Simulation summary

Compound; Space group; Theory; Result
Pb5SeTe4; R-3m; PBEsol; "elastic stiffness constant C33 66.25 GPa; elastic stiffness constant C44 45.75 GPa; Poisson's ratio (Hill) 0.252; longitudinal wave velocity of the polycrystalline aggregate 3.159 km s⁻¹; shear sound speed (polycrystalline) 1.819 km s⁻¹; θ_D^el 188.8 K"
Cd2Sn2SeTe3; R3m; r2SCAN; "elastic stiffness constant C33 75.17 GPa; elastic stiffness constant C44 25.98 GPa; Poisson's ratio (Hill) 0.303; longitudinal wave velocity of the polycrystalline aggregate 3.506 km s⁻¹; shear sound speed (polycrystalline) 1.863 km s⁻¹; θ_D^el 202.2 K"
hR24-tungsten triboride; -; r2SCAN; "elastic stiffness constant C33 477.5 GPa; elastic stiffness constant C44 276.5 GPa; Poisson's ratio (Hill) 0.172; longitudinal wave velocity of the polycrystalline aggregate 8.055 km s⁻¹; shear sound speed (polycrystalline) 5.069 km s⁻¹; θ_D^el 794.0 K"
GaBP2; P-4m2; WC; "elastic stiffness constant C33 230.0 GPa; elastic stiffness constant C44 95.98 GPa; Poisson's ratio (Hill) 0.224; estimated Vickers hardness (empirical correlation) 12.10 GPa; longitudinal wave velocity of the polycrystalline aggregate 7.741 km s⁻¹; shear sound speed (polycrystalline) 4.617 km s⁻¹"
LiSc2NbO6; R3; r2SCAN; "elastic stiffness constant C33 165.2 GPa; elastic stiffness constant C44 58.34 GPa; Poisson's ratio (Hill) 0.259; longitudinal wave velocity of the polycrystalline aggregate 7.005 km s⁻¹; shear sound speed (polycrystalline) 3.996 km s⁻¹; θ_D^el 585.1 K"
K2AlO2F; P-3m1; HSE06; "elastic stiffness constant C33 233.5 GPa; elastic stiffness constant C44 51.99 GPa; Poisson's ratio (Hill) 0.278; longitudinal wave velocity of the polycrystalline aggregate 6.998 km s⁻¹; shear sound speed (polycrystalline) 3.880 km s⁻¹; θ_D^el 550.9 K"
InGa3N2As2; R3m; PBEsol; "elastic stiffness constant C33 179.4 GPa; elastic stiffness constant C44 25.98 GPa; Poisson's ratio (Hill) 0.345; estimated Vickers hardness (empirical correlation) 4.458 GPa; longitudinal wave velocity of the polycrystalline aggregate 4.596 km s⁻¹; shear sound speed (polycrystalline) 2.238 km s⁻¹"
Cd2HgZn3Se6; P3m1; PBEsol; "elastic stiffness constant C33 102.3 GPa; elastic stiffness constant C44 17.13 GPa; Poisson's ratio (Hill) 0.343; longitudinal wave velocity of the polycrystalline aggregate 3.716 km s⁻¹; shear sound speed (polycrystalline) 1.816 km s⁻¹; θ_D^el 207.0 K"